gas-phase dissociation AlMe3(AsH3)⁺ → AlMe3 + AsH3⁺
functional: ωB97M-V//ωB97X-D3(BJ)
remark: not checked against measurements
0 K dissociation energy: 1.76 eV

amorphous Si3N4 with 4.3 NH2 and 4.3 NH per nm², reaction N-H* + MoO2Cl2 → N-MoO2Cl* + HCl at a full inhibitor layer of hexafluoroacetylacetone (enol) (bound by Hhfac + NH2* → C5HO2F6* + NH3; 1.7 per nm²), less one molecule per cell,, 1.16 nm² cell
functional: HSE06-D3(BJ)//r2SCAN+rVV10
remark: not checked against measurements; its edge-sharing tetrahedra may be unusually reactive; one patch of a glass that a learned potential made; the slab has a lower form
overall reaction energy, separated reactants to separated products: -0.41 eV